Computed values

According to r2SCAN+rVV10 with HSE06 band edges, hexagonal Ti (10-11) deposited on B1 LiF (100) (remark: this method failed a lab check: a barrier's change between two metals on one substrate) has a Schottky barrier height for electrons of 4.45 eV and a Schottky barrier height for holes of 7.40 eV.
According to r2SCAN+rVV10, cubic ordered In0.875Ga0.125P (space group F-43m) has a density of 4.70 g/cm^3, a signed distance to the hull of all other phases (positive above) of 14 meV atom⁻¹ and a crystal binding energy relative to isolated atoms of 3.48 eV atom⁻¹.